crystal	symmetry	system	theory	remark	result
TaVRu2	P4/mmm	(110) surface, 10.3 Å film	r2SCAN	-	density of states N(E) averaged over approximately E_F ± 0.2 eV 0.955 states/eV per atom
Cu2HfP2	P-3m1	(0001) surface, 6.1 Å film	LDA	-	density of states N(E) averaged over approximately E_F ± 0.2 eV 0.198 states/eV per atom
Pd (palladium)	-	(110) slab, 11.0-Å-thick slab	PBEsol	-	density of states N(E) averaged over approximately E_F ± 0.2 eV 2.180 states/eV per atom
ThCr2Si2-type BaPd2As2	I4/mmm	(100) slab, 9.0-Å-thick slab	PW91	doubtful	density of states N(E) averaged over approximately E_F ± 0.2 eV 0.451 states/eV per atom
Co1 O2 Pt1	R-3m	(11-20) slab, 8.6-Å-thick slab	WC	-	density of states N(E) averaged over approximately E_F ± 0.2 eV 0.553 states/eV per atom
TaSi2	I4/mmm	-	revPBE	-	density of states N(E) averaged over approximately E_F ± 0.2 eV 0.274 states/eV per atom; ⟨v_F⟩ 7.684 10⁵ m/s
Li1 Mg2	P-3m1	(10-10) slab, 8.2-Å-thick slab	PBE	-	density of states N(E) averaged over approximately E_F ± 0.2 eV 0.406 states/eV per atom
dhcp cobalt metal	-	(0001) slab, 4.0-Å-thick slab	PBE	-	density of states N(E) averaged over approximately E_F ± 0.2 eV 0.784 states/eV per atom; spin polarization near E_F -60.12 %; largest on-site spin moment 1.690 Bohr magnetons
ordered ThSi0.5Ge0.5	Pmc2_1	(010) slab, 17.6-Å-thick slab	r²SCAN+rVV10	-	density of states N(E) averaged over approximately E_F ± 0.2 eV 0.712 states/eV per atom
MnP-type tungsten monophosphide	Pnma	(001) slab, 9.3-Å-thick slab	r2SCAN	-	density of states N(E) averaged over approximately E_F ± 0.2 eV 0.521 states/eV per atom
ordered Hf0.5Ti1.5N	Amm2	(010) slab, 7.0-Å-thick slab	PBE	-	density of states N(E) averaged over approximately E_F ± 0.2 eV 0.823 states/eV per atom
monoclinic cobalt monogermanide	-	(110) slab, 10.6-Å-thick slab	LDA	-	density of states N(E) averaged over approximately E_F ± 0.2 eV 0.771 states/eV per atom
TaSiAs	P4/nmm	(100) surface, 7.0 Å film	LDA	-	density of states N(E) averaged over approximately E_F ± 0.2 eV 0.642 states/eV per atom
ThCr2Si2-type BaRh2As2	I4/mmm	(101) surface, 3.8 Å film	LDA	-	density of states N(E) averaged over approximately E_F ± 0.2 eV 1.145 states/eV per atom
yttrium hypocarbide electride	-	(11-20) slab, 8.9-Å-thick slab	r2SCAN	-	density of states N(E) averaged over approximately E_F ± 0.2 eV 0.958 states/eV per atom
In6Al	-	(100) film, about 12 Å thick	PBE	-	density of states N(E) averaged over approximately E_F ± 0.2 eV 0.501 states/eV per atom
Nb1 S1 Se1	R3m	-	LDA	-	density of states N(E) averaged over approximately E_F ± 0.2 eV 0.892 states/eV per atom; ⟨v_F⟩ 2.313 10⁵ m/s
Au1 Cu1 Sb2	P-3m1	-	PBEsol	-	density of states N(E) averaged over approximately E_F ± 0.2 eV 0.419 states/eV per atom; ⟨v_F⟩ 8.138 10⁵ m/s
Mo2 Ta2 W1	Fmmm	-	PBEsol	-	density of states N(E) averaged over approximately E_F ± 0.2 eV 0.550 states/eV per atom
RhNiAs	P4/nmm	(100) surface, 3.6 Å film	r2SCAN	-	density of states N(E) averaged over approximately E_F ± 0.2 eV 0.757 states/eV per atom
Co1 Ge2 Mo1	P2_1	(100) slab, 4.8-Å-thick slab	PBE	-	density of states N(E) averaged over approximately E_F ± 0.2 eV 1.029 states/eV per atom
ordered W0.5Mo0.5N	P-3m1	(10-10) slab, 9.8-Å-thick slab	PBEsol	-	density of states N(E) averaged over approximately E_F ± 0.2 eV 0.458 states/eV per atom
C5 Ta4 W1	Immm	(010) slab, 8.8-Å-thick slab	PBE	-	density of states N(E) averaged over approximately E_F ± 0.2 eV 0.478 states/eV per atom
mackinawite (iron monosulfide)	P4/nmm	two-dimensional crystal, 1-layer	LDA	-	density of states N(E) averaged over approximately E_F ± 0.2 eV 0.545 states/eV per atom